HSE06 hybrid DFT gives Mn incorporated on the Ga sublattice next to Sc incorporated on the Ga sublattice in hexagonal GaN (charge +2, spin 1, about Cs symmetry, nucleus: Ga with 4 N at 1.92 to 2.04 Å, 3.21 Å from the atom with the most spin, mean of 2 alike) a ⁶⁹Ga quadrupole coupling constant of 29.2 MHz, an electric field gradient asymmetry parameter of 0.11, a net spin within the atom's Voronoi cell of 0.008 electrons, an integrated s spin density inside the atomic PAW sphere of 0.003 electrons and a p contribution to the site's PAW-sphere spin magnetisation of 0.006 electrons. r2SCAN on HSE06 geometries predicts that Pb incorporated on the Ga sublattice in β-Ga2O3 (space group C2/m, No. 12) (charge 0, spin 1/2, on the Ga site with 6 O at a mean 2.00 Å, about Cs symmetry, nucleus: Ga with 6 O at 1.92 to 2.10 Å, 5.49 Å from the atom with the most spin, mean of 2 alike) (remark: this charge is never the stable one) has a ⁶⁹Ga quadrupole coupling constant of 12.5 MHz and a net spin within the atom's Voronoi cell of 0.001 electrons.